DFT results

1. SrCoF4 [C2/c]: PBE+U mean atomic volume 14.7 Å³/atom
2. Y₁₃Co₆ [Im-3]: DFT (r2SCAN) mean atomic volume 25.5 Å³/atom
3. Ca₂Rh₂As [Fdd2]: DFT (r2SCAN) mean atomic volume 20.8 Å³/atom
4. Li₂BaF₄ [I-42d]: DFT (r2SCAN) mean atomic volume 14.2 Å³/atom
5. Cu₅AlS₄ [P-42m]: DFT (r2SCAN) mean atomic volume 15.8 Å³/atom
6. CaMg₂Pt [Pnma]: DFT (r2SCAN) mean atomic volume 22.3 Å³/atom
7. Ta3CAs [Cmcm]: DFT-PBE mean atomic volume 14.9 Å³/atom
8. Ba₅Sb₄ [Cmce]: r2SCAN+rVV10 mean atomic volume 40.7 Å³/atom